{"compound": "trigonal Pd2In3", "space_group": "P-3m1", "system": "-0.8% biaxial strain in the (0001) plane", "method": "SCAN", "remark": "doubtful: the k-mesh, or the interpolation on it, may be too coarse", "E_strained − E_unstrained [meV per atom]": 1.819, "average in-plane normal stress (+ tensile, − compressive) [GPa]": -1.751}
{"compound": "antimonselite (antimony(III) selenide)", "system": "-3% biaxial strain in the (010) plane, other dimensions held", "method": "rVV10", "remark": "doubtful", "E_strained − E_unstrained [meV per atom]": 10.69}
{"compound": "In4Se3S", "space_group": "R3m", "system": "-0.5% uniaxial strain along [11-20]", "method": "MACE-MPA-0+D3(BJ) (machine-learned potential)", "E_strained − E_unstrained [meV per atom]": 0.138, "uniaxial stress (tension positive) [GPa]": -0.297}
{"compound": "tetragonal B4P2AsSb", "space_group": "P-4m2", "system": "-1.5% uniaxial strain along [001]", "method": "TM", "E_strained − E_unstrained [meV per atom]": 2.377, "uniaxial stress (tension positive) [GPa]": -3.710}